DFT results

compound  space group  case  method  remark  result
diamond cubic Si  Fd-3m  substitutional W  DD-RSH-CAM  spin-orbit coupling matters here, and is left out; less sure for a partly filled d or f shell; a charge may not be stable  transition level above valence band (0/-1) 1.07 eV; transition level below conduction band (0/-1) 0.02 eV
β-Si3N4  -  As interstitial  DD-RSH-CAM  a lower state may be missing; this method missed its lab check  transition level above valence band (+2/+1) 2.33 eV; transition level below conduction band (+2/+1) 4.55 eV; transition level above valence band (+1/0) 3.48 eV; transition level below conduction band (+1/0) 3.40 eV; transition level above valence band (0/-1) 3.91 eV; transition level below conduction band (0/-1) 2.97 eV
As2Se3  C2/m  P substituting for Se, at the 4i position with 3 As nearest neighbours at 2.64 Å on average  DFT-HSE06  this method missed its lab check  transition level above valence band (+1/-1) 0.22 eV; transition level below conduction band (+1/-1) 0.80 eV
ZrO2  P42/nmc  interstitial Co  DFT-HSE06  a lower state may be missing; less sure for a partly filled d or f shell; an unsure finite-size correction; the carriers may be the host's own; a charge may not be stable; the host's gap may be too narrow; this method missed its lab check  transition level above valence band (+7/+6) 0.62 eV; transition level below conduction band (+7/+6) 5.12 eV
MgO  Fm-3m  Ti interstitial  DD-RSH-CAM  a lower state may be missing; the guest may have taken a host atom's site; less sure for a partly filled d or f shell; the host's gap may be too wide; this method missed its lab check  transition level above valence band (+4/+3) 2.82 eV; transition level below conduction band (+4/+3) 5.71 eV
cubic In2O3  -  Cr substituting for In, In site in a shell of 6 O, mean radius 2.18 Å, charge states +1 and 0 with net moments of 2 μB and 3 μB respectively, the +1 state being metastable  DFT-HSE06  -  transition level above valence band (+1/0) 1.00 eV; transition level below conduction band (+1/0) 1.60 eV
alpha-Al2O3  R-3c  Hg substituting for Al, most stable configuration of each charge state  DD-r2SCAN  not checked against measurements  transition level above valence band (0/-1) 2.73 eV; pressure coefficient of the transition level's height above the valence band (0/-1) 10 meV/GPa; pressure coefficient of the transition level's depth below the conduction band (0/-1) 40 meV/GPa
2H-WS2  P63/mmc  interstitial Zn  r2SCAN+rVV10 with HSE06 band edges  a lower state may be missing  transition level above valence band (+2/+1) 0.51 eV; transition level below conduction band (+2/+1) 1.07 eV; transition level above valence band (+1/0) 0.87 eV; transition level below conduction band (+1/0) 0.71 eV
ZrHfO4  Cmmm  As interstitial  DFT-HSE06  a lower state may be missing; the host's gap may be too narrow; this method missed its lab check  transition level above valence band (-1/-3) 3.90 eV; transition level below conduction band (-1/-3) 1.42 eV
zinc-blende ZnSe  F-43m  interstitial Cr  r2SCAN with HSE06 band edges  a lower state may be missing; less sure for a partly filled d or f shell; the host's gap may be too narrow  transition level above valence band (+2/+1) 0.74 eV; transition level below conduction band (+2/+1) 1.68 eV
extra Mg atom in ordinary-density amorphous SiO2 built by bond switching  -  cell average, taking the minimum-energy configuration from each cell  HSE06 on r2SCAN geometries  not checked against measurements; the glass is a bond-switching model  transition level above valence band (+2/0) 4.39 eV
Al7BN8  Cm  Na interstitial, chemically ordered alloy  DFT-HSE06  a lower state may be missing; the carriers may be the host's own; the host's gap may be too narrow; this method missed its lab check  transition level above valence band (+1/0) 4.20 eV; transition level below conduction band (+1/0) 0.86 eV
Se_ad on free-standing ML 2H-MoSe2  -  -  dielectric-dependent range-separated hybrid r2SCAN  the defect holds the carrier little better than the perfect sheet does; a charge is only barely stable; such values missed their lab check  transition level above valence band (0/-1) 2.39 eV; transition level below conduction band (0/-1) 0.04 eV; transition level relative to the vacuum level (0/-1) -3.59 eV
zinc-blende AlAs  -  Zn interstitial  r2SCAN with HSE06 band edges  a lower state may be missing  transition level above valence band (+2/0) 1.26 eV; transition level below conduction band (+2/0) 0.83 eV
monoclinic HfO2  P21/c  interstitial H next to interstitial N, net spin 0 μB at charge +2 and 1 μB at charge +1, in a metastable form at charge +1  DFT-r2SCAN  one charge is never the lowest (negative U); this method missed its lab check  transition level above valence band (+2/+1) 1.41 eV; transition level below conduction band (+2/+1) 3.17 eV
α-quartz SiO2  P3221  Pd substituting for Si, net magnetization 1 μB (q = -1), 0 μB (q = -2), metastable geometry for q = -2  HISS  a lower state was found; this method missed its lab check  transition level above valence band (-1/-2) 5.73 eV; transition level below conduction band (-1/-2) 3.25 eV
cristobalite-like GeSe2  I-42d  W on Ge's site  DFT-HSE06  spin-orbit coupling matters here, and is left out; less sure for a partly filled d or f shell; the host's gap may be too narrow  transition level above valence band (+1/0) 1.04 eV; transition level below conduction band (+1/0) 1.43 eV; transition level above valence band (0/-2) 1.79 eV; transition level below conduction band (0/-2) 0.68 eV
Ru interstitial in hydrogenated amorphous silicon carbonitride (a-SiCN:H, 21 at.% H)  -  cell average, taking the minimum-energy configuration from each cell  r2SCAN+rVV10 on r2SCAN geometries  not checked against measurements; the glass is a bond-switching model; the guest binds to a flaw of the glass in some cells  transition level above valence band (+1/0) 0.15 eV; transition level above valence band (0/-1) 1.87 eV
Al substituting for W in free-standing monolayer 2H-WSe2  -  -  DFT-HSE06  such values missed their lab check  transition level above valence band (+1/0) -0.01 eV; transition level below conduction band (+1/0) 2.08 eV; transition level relative to the vacuum level (+1/0) -5.48 eV; transition level above valence band (0/-1) 1.11 eV; transition level below conduction band (0/-1) 0.97 eV; transition level relative to the vacuum level (0/-1) -4.37 eV
Si2ON2  Cmc21  Ga on Si's site  DFT-HSE06  a lower state may be missing; a charge may not be stable; the host's gap may be too narrow; not checked against measurements  transition level above valence band (+1/0) 0.07 eV; transition level below conduction band (+1/0) 6.53 eV
wurtzite AlN  P63mc  Si substituting for N, total spin moment of 1 μB in the +4 charge state and 2 μB in the +3 charge state  DFT-r2SCAN  it has rearranged away from the named sites; one charge is never the lowest (negative U); an unsure charge correction; this method missed its lab check  transition level above valence band (+4/+3) 0.43 eV; transition level below conduction band (+4/+3) 4.47 eV
InGaZnO4  P2/m  Hg on Ga's site, with its cations ordered, net spin 0 μB at charge +1 and 1 μB at charge 0  DD-r2SCAN  -  transition level above valence band (+1/0) 0.79 eV; transition level below conduction band (+1/0) 3.30 eV
Co atom inserted into amorphous SiO2  -  cell average, taking the minimum-energy configuration from each cell  DD-PBE0 on r2SCAN geometries  not checked against measurements; a learned potential made the glass; charge or spin leaves the guest in some cells; this method may prefer other sites  transition level above valence band (+3/+2) 0.09 eV
hexagonal CdSe  -  F interstitial  DFT-HSE06  a lower state may be missing; spin-orbit coupling matters here, and is left out; this method missed its lab check  transition level above valence band (+1/-1) 0.30 eV; transition level below conduction band (+1/-1) 1.29 eV
4H-SiC  -  F substituting for C, most stable configuration of each charge state  DFT-r2SCAN  its two charges lie on unlike sites or axes; not checked against measurements  transition level above valence band (+3/+1) 0.66 eV; pressure coefficient of the transition level's height above the valence band (+3/+1) -1 meV/GPa; pressure coefficient of the transition level's depth below the conduction band (+3/+1) 3 meV/GPa
added Ir atom in a-SiN:H (H content 20 at.%)  -  cell average, taking the minimum-energy configuration from each cell  DFT-r2SCAN  not checked against measurements; the glass is a bond-switching model; charge or spin leaves the guest in some cells; inside a band  transition level above valence band (+3/+2) -0.09 eV; transition level above valence band (+2/+1) -0.07 eV
Co atom inserted into amorphous Si3N4  -  cell average, taking the minimum-energy configuration from each cell  DD-PBE0 on r2SCAN geometries  not checked against measurements; a learned potential made the glass; the guest binds to a flaw of the glass in some cells; this method may prefer other sites  transition level above valence band (0/-1) 3.05 eV
Mg_Ga point defect in suspended monolayer GaSe  -  -  DFT-HSE06  such values missed their lab check  transition level above valence band (+1/0) 0.53 eV; transition level below conduction band (+1/0) 2.31 eV; transition level relative to the vacuum level (+1/0) -5.78 eV; transition level above valence band (0/-1) 1.15 eV; transition level below conduction band (0/-1) 1.70 eV; transition level relative to the vacuum level (0/-1) -5.17 eV
rutile GeO2  P42/mnm  N interstitial  r2SCAN with HSE06 band edges  a lower state may be missing; the host's gap may be too narrow  transition level above valence band (+1/0) 1.70 eV; transition level below conduction band (+1/0) 2.05 eV; transition level above valence band (0/-1) 3.05 eV; transition level below conduction band (0/-1) 0.71 eV
interstitial O in non-crystalline Ga2O3  -  site where the 0 charge state forms a peroxide anion, each O coordinated to two Ga, at 1.93 and 2.05 Å for one O and 1.85 and 2.02 Å for the other  DFT-r2SCAN  a learned potential made the glass; not checked against measurements, and a related check on crystals missed; one site in one model  transition level above valence band (0/-2) 0.93 eV
C  Fd-3m  Er on C's site  r2SCAN with HSE06 band edges  not converged with the cell's size; the host's gap may be too narrow; this method missed its lab check; 4f levels left out  transition level above valence band (+1/0) 1.18 eV; transition level below conduction band (+1/0) 4.12 eV; transition level above valence band (0/-1) 2.48 eV; transition level below conduction band (0/-1) 2.81 eV
MgAl2O4 spinel  Fd-3m  interstitial As  DFT-HSE06  a lower state may be missing; the guest may have taken a host atom's site; the host's gap may be too narrow; this method missed its lab check  transition level above valence band (-1/-3) 5.52 eV; transition level below conduction band (-1/-3) 1.66 eV